crystal; symmetry; case; theory; remark; result
Cs₂Sr₂PAs; P4mm; -; DFT-PBEsol; -; mean atomic volume 38.5 A^3/atom
MoSiSb; P4/nmm; -; PET-MAD-S 1.6 (machine-learned potential); -; B0 137 GPa
CaIrGaSi; R3m; -; DFT-HSE06; doubtful: it includes the strain energy of another functional's geometry; ΔEf -0.68 eV atom⁻¹
B₄NPAs₂; Pm; -; DFT-r2SCAN; -; hole effective mass (harmonic mean over directions) 0.297 m_e
LiTiRhSi; F4̄3m; -; DFT (LDA); -; conduction-band effective mass 0.69 m_e
TiAu₂Cu; P4/mmm; -; r2SCAN+SOC; -; total magnetic moment per atom 0.20 μB per atom
InGa₃Al₄Sb₈; R3m; -; MVS; -; conduction-band effective mass 0.16 m_e
wurtzite MgSe; -; +2% biaxial strain in the (0001) plane; r2SCAN+D3(BJ)-ATM; without LO-TO splitting; maximum zone-center phonon frequency (no LO-TO splitting) 287 cm^-1
BaCu₃O₄; Cmmm; -; DFT-PBEsol; without LO-TO splitting; maximum zone-center phonon frequency (no LO-TO splitting) 553 cm^-1
In₃AlSb₃As; Cm; -; DFT-PBEsol; -; B0 48 GPa
Ga₃AlPSb₃; Amm2; on the lattice of Ga3AlPAs3; DFT-PBEsol; without LO-TO splitting; maximum zone-center phonon frequency (no LO-TO splitting) 435 cm^-1
Ta₄TiVN₆; P6̄; -; DFT (LDA); -; mean atomic volume 10.5 A^3/atom
Ni₂Ag₂SnSb; P4mm; -; OFR2; -; ΔEf 0.04 eV atom⁻¹
CaInAlCl₆; P312; -; PET-MAD-S 1.6 (machine-learned potential); -; mean atomic volume 29.2 A^3/atom
BaAu4Sb; F-43m; -; DFT-PBEsol; -; B0 99 GPa
SnZrSi2O7; C2; -; DFT-r2SCAN; -; mean atomic volume 12.8 A^3/atom
CsNiH; Cmcm; -; DFT-HSE06; -; B0 18 GPa
Al₂AsSb; P4̄m2; +2.4% biaxial strain in the (001) plane, other dimensions held; vdW-DF-cx; -; theoretical E_gap 0.62 eV
Fe₂Co₃Ge; P3̄m1; -; r2SCAN+rVV10; -; theoretical E_gap 0.00 eV
K₂Li₂TiSe₄; C222; -; DFT-PBEsol; without LO-TO splitting; maximum zone-center phonon frequency (no LO-TO splitting) 448 cm^-1
YScGe2O7; C2; -; DFT-PBEsol; -; "wavenumber of the lowest-lying optical phonon at the Brillouin zone centre (negative if imaginary) 79.19 cm^-1; average electronic part of the relative permittivity 3.770; directionally averaged long-wavelength refractive index 1.942"
Si₄Ge₃Sn; R3m; -; DFT (LDA); -; DOS within ~0.2 eV of EF 0.112 states/eV per atom
ZrSi; Fm3̄m; -; DFT-PBEsol; without LO-TO splitting; maximum zone-center phonon frequency (no LO-TO splitting) 362 cm^-1
MgNi₂Ga; P4/mmm; on the lattice of MgPd2Ga; SOGGA; -; total magnetic moment per atom 0.00 μB per atom